Computed values

Task: estimate the r2SCAN+rVV10 result for KIrS2 in R-3m.
Answer: net spin moment 0.00 μB/atom

Q: What does DFT-r2SCAN give for NaSc3Se4 in P6_3/mmc, #194?
A: The net spin moment is 0.00 μB/atom.

Q: What does r2SCAN+rVV10 give for ordered Hg0.5Zn0.5S in P-4m2, #115?
A: The net spin moment is 0.00 μB/atom.

Q: What does DFT-HSE06 give for Li3TmS3 in R-3, #148 (remark: 4f moments left out)?
A: The net spin moment is 0.00 μB/atom.

Q: What does vdW-DF-cx give for Y2SeS2 in Immm, #71?
A: The net spin moment is 0.00 μB/atom.

Task: estimate the DFT-r2SCAN result for Na4WO5 in P-1.
Answer: net spin moment 0.00 μB/atom

Q: What does r2SCAN+rVV10 give for B2 ScAl?
A: The net spin moment is 0.00 μB/atom.

Q: What does r2SCAN+U give for Fe4O5 in I4/m, #87?
A: The net spin moment is 0.00 μB/atom.

Q: What does DFT-r2SCAN give for Ho2Ga3Si in P6/mmm (remark: 4f moments left out)?
A: The net spin moment is 0.00 μB/atom.

Q: What does DFT-r2SCAN give for SrHfGeO5 in C2/c, #15?
A: The net spin moment is 0.00 μB/atom.

Task: estimate the r2SCAN+U result for magnesium tantalate in Pc, #7.
Answer: net spin moment 0.00 μB/atom

Q: What does DFT-r2SCAN give for RbHI2 in I4/mcm, #140?
A: The net spin moment is 0.00 μB/atom.

Q: What does DFT-r2SCAN give for Fe7Al3 in R-3m?
A: The net spin moment is 1.71 μB/atom.

Q: What does r2SCAN+rVV10 give for BiAlTeO6 in P312, #149?
A: The net spin moment is 0.00 μB/atom.

Q: What does DFT-HSE06 give for Zn3Zr2O7 in Cmc2_1, #36?
A: The net spin moment is 0.00 μB/atom.

Task: estimate the DFT-r2SCAN result for CuZnW2O8 in P1, #1.
Answer: net spin moment 0.00 μB/atom